Simulation summary

Q: What does OFR2 give for a neutral Sc self-interstitial in Sc2ZrGaN (space group P4/mmm, no. 123) (cell size N_atoms = 40)?
A: The DOS near E_F (about ±0.4 eV) is 0.586 states/eV per atom.

Q: What does r²SCAN give for Nb3WCo2 (space group P4/mmm, no. 123)?
A: The DOS near E_F (about ±0.4 eV) is 0.615 states/eV per atom, the spin polarization near the Fermi level is 34.24 % and the largest on-site spin moment is 1.675 μ_B.

Task: estimate the PBEsol result for substitutional Cu on the Ni site in PdNi2Ge4 (space group R-3m, no. 166) (1 out of 8).
Answer: DOS near E_F (about ±0.4 eV) 0.360 states/eV per atom

Q: What does HSEsol give for La4PoTe3 (space group Pm-3m, no. 221)?
A: The DOS near E_F (about ±0.4 eV) is 0.557 states/eV per atom.

Task: estimate the LDA result for a neutral Sr-on-Ba antisite in BaSr (space group P63/mmc) (36-atom cell).
Answer: DOS near E_F (about ±0.4 eV) 1.578 states/eV per atom

Task: estimate the r2SCAN+SOC result for substitutional I on the Se site (site 2 of 4) in Ta2WSe4Te2 (space group P3m1, no. 156) (1 out of 16) (remark: doubtful: the cells may differ in a second way, such as a distortion that only some of them made, so their differences needn't come from the stated change).
Answer: DOS near E_F (about ±0.4 eV) 0.365 states/eV per atom

Q: What does r2SCAN+SOC give for a neutral vacancy on the Hf sublattice in HfZrTi2As2 (space group I4mm, no. 107) (cell size N_atoms = 30)?
A: The DOS near E_F (about ±0.4 eV) is 0.644 states/eV per atom.

Task: estimate the SOGGA result for substitutional Pt on the Pd site in V5Pd (space group C2/m, no. 12) (1 out of 4).
Answer: DOS near E_F (about ±0.4 eV) 1.036 states/eV per atom

Task: estimate the PBEsol result for substitutional Co on the Ni site in Ca2Rh3Ni (space group R-3m, no. 166) (1 out of 4).
Answer: DOS near E_F (about ±0.4 eV) 1.021 states/eV per atom, spin polarization near the Fermi level -9.93 %, net spin magnetization integrated over the cell 1.363 μ_B and largest on-site spin moment 1.196 μ_B

Q: What does r2SCAN+SOC give for a neutral vacancy on the Zn sublattice (site 1 of 3) in Mg3La2Zn3 (space group R3m, no. 160) (cell size N_atoms = 32)?
A: The DOS near E_F (about ±0.4 eV) is 0.436 states/eV per atom.

Task: estimate the r2SCAN+SOC result for D019 Ti3In (space group P6_3/mmc, no. 194).
Answer: DOS near E_F (about ±0.4 eV) 1.122 states/eV per atom

Q: What does HSE06 give for a neutral vacancy on the Zr sublattice in ZrIrPt2 (space group P4/mmm, no. 123) (cell size N_atoms = 32)?
A: The DOS near E_F (about ±0.4 eV) is 0.503 states/eV per atom.

Task: estimate the PBEsol result for a neutral vacancy on the Ti sublattice (site 2 of 2) in TiNbC (space group R3m, no. 160) (cell size N_atoms = 24).
Answer: DOS near E_F (about ±0.4 eV) 0.644 states/eV per atom

Q: What does r²SCAN give for a neutral Pt vacancy (next to 4 Pt, 7 Zn and 1 Zr) in ZrPt6Zn5 (space group C2/m) (36-atom cell)?
A: The DOS near E_F (about ±0.4 eV) is 0.269 states/eV per atom.

Q: What does HSE06 give for substitutional Nb on the Zr site in ZrNiGa (space group P-62m, no. 189) (1 out of 9)?
A: The DOS near E_F (about ±0.4 eV) is 0.311 states/eV per atom.

Task: estimate the PBEsol result for a neutral Hf antisite on the Ga site in Hf2WGa2 (space group P4/mbm, no. 127) (cell size N_atoms = 30).
Answer: DOS near E_F (about ±0.4 eV) 0.593 states/eV per atom

Q: What does r2SCAN+SOC give for substitutional As on the Si site (next to 8 Mo and 2 P) in Mo10Si5P (space group I422, no. 97) (1 out of 15)?
A: The DOS near E_F (about ±0.4 eV) is 0.685 states/eV per atom.

Task: estimate the PBEsol result for substitutional Cr on the Ni site in nickel disilicide (space group Fm-3m, no. 225) (1 out of 16) (remark: doubtful).
Answer: DOS near E_F (about ±0.4 eV) 0.312 states/eV per atom

Task: estimate the PBEsol result for CaLaY2Ru (space group P4/mmm, no. 123).
Answer: DOS near E_F (about ±0.4 eV) 1.079 states/eV per atom

Task: estimate the r²SCAN result for substitutional Zn on the Fe site in FeCo3PtNi3 (space group R-3m, no. 166) (1 out of 4).
Answer: DOS near E_F (about ±0.4 eV) 0.884 states/eV per atom, spin polarization near the Fermi level -70.05 %, net spin magnetization integrated over the cell 40.97 μ_B and largest on-site spin moment 3.125 μ_B

Task: estimate the HSE06 result for substitutional Cl on the O site (next to 2 Cu) in distrontium cuprate (space group Immm, no. 71) (1 out of 15) (remark: doubtful: the cells may be in different spin or electronic states, so their differences needn't come from the stated change).
Answer: DOS near E_F (about ±0.4 eV) 0.024 states/eV per atom

Q: What does HSE06 give for a neutral Zr vacancy in Hf5ZrN6 (space group R32) (48-atom cell)?
A: The DOS near E_F (about ±0.4 eV) is 0.199 states/eV per atom.

Q: What does r2SCAN-L give for a neutral W antisite on the Ru site (site 1 of 3) in Sc4WRu5 (space group P4/mmm, no. 123) (cell size N_atoms = 40)?
A: The DOS near E_F (about ±0.4 eV) is 0.688 states/eV per atom.

Task: estimate the PBEsol result for substitutional Sb on the Sn site (next to 4 Ge) in Sn2Ge9Si (space group Cm, no. 8) (1 out of 4) (remark: doubtful: it relaxed to a cell whose proportions differ from the given one's by over 8%).
Answer: DOS near E_F (about ±0.4 eV) 0.198 states/eV per atom

Q: What does r2SCAN+SOC give for In substituting for Ge (next to 3 Ge, 5 Mo and 2 Si) in Mo3Ge4Si2 (space group C2/m) (1 in 12)?
A: The DOS near E_F (about ±0.4 eV) is 0.237 states/eV per atom.

Task: estimate the r2SCAN+rVV10 result for ScCu4In (space group F-43m, no. 216) (remark: doubtful).
Answer: DOS near E_F (about ±0.4 eV) 0.195 states/eV per atom

Task: estimate the LDA result for BaInP (space group Pnma, no. 62).
Answer: DOS near E_F (about ±0.4 eV) 0.218 states/eV per atom

Q: What does SOGGA give for CoPtSe4 (space group P1, no. 1)?
A: The DOS near E_F (about ±0.4 eV) is 0.454 states/eV per atom.

Task: estimate the PBEsol result for ZrTi2Ni4Si4 (space group Immm, no. 71).
Answer: DOS near E_F (about ±0.4 eV) 0.523 states/eV per atom and ΔH_mix relative to Ti3Ni4Si4 (Immm) and Zr3Ni4Si4 (Immm) -24.09 meV/atom

Task: estimate the r2SCAN+SOC result for Si substituting for Sn (site 3 of 3) in Ru5Sn7 (space group I4mm) (1 in 21).
Answer: DOS near E_F (about ±0.4 eV) 0.657 states/eV per atom

Task: estimate the PBEsol result for substitutional Ga on the In site (site 1 of 3) in Y2PdIn8 (space group P4/mmm, no. 123) (1 out of 24).
Answer: DOS near E_F (about ±0.4 eV) 0.356 states/eV per atom

Q: What does r2SCAN+SOC give for TlPdF3 (space group Pm-3m, no. 221)?
A: The DOS near E_F (about ±0.4 eV) is 0.281 states/eV per atom.